In the lab, PtI2 (P21/c) shows a density of 7.65 g/cm³. In the lab, PtI2 (phase not stated) shows a cohesive energy of 2.87 eV per atom (heats of formation). We ran r2SCAN+rVV10 on PtI$_2$ [C2/m] and found that its density is 7.39 g/cm³ and its cohesive energy is 3.13 eV/atom.

We ran r²SCAN on Ta$_2$CAs [P6$_3$/mmc] and found that its density is 13.18 g/cm³, its energy above competing phases is 70 meV/atom, its cohesive energy is 7.20 eV/atom and its states at Fermi level is 0.59 per eV per atom.

We ran r2SCAN+rVV10 on Au$_2$CuRbTe$_2$ [Cmme] and found that its density is 7.82 g/cm³, its energy above competing phases is 60 meV/atom and its cohesive energy is 3.26 eV/atom.

We ran r²SCAN on Pd$_2$Cu$_5$O$_8$ [Immm] and found that its density is 5.76 g/cm³, its energy above competing phases is 49 meV/atom, its cohesive energy is 4.00 eV/atom and its states at Fermi level is 0.24 per eV per atom.

We ran r²SCAN on HgCd4 [P-3m1] and found that its density is 9.54 g/cm³, its energy above competing phases is 23 meV/atom, its cohesive energy is 0.93 eV/atom and its states at Fermi level is 0.29 per eV per atom.

We ran r2SCAN+rVV10 on SrBa$_2$I$_6$ [P$\bar{6}$2m] and found that its density is 5.21 g/cm³, its energy above competing phases is -2 meV/atom and its cohesive energy is 3.73 eV/atom.

When Nb2MnO6 (manganocolumbite, Pbcn) is measured, the density is 5.28 g/cm³. We ran r2SCAN+U on Nb$_2$MnO$_6$ [P$\bar{3}$1m] and found that its density is 5.17 g/cm³.

Experiment gives HfSiO4 (hafnon, zircon type, I41/amd) a density of 7 g/cm³. When HfSiO$_4$ [P6$_4$22] is calculated with PBE, the density is 5.70 g/cm³, the energy above competing phases is 227 meV/atom and the cohesive energy is 6.82 eV/atom.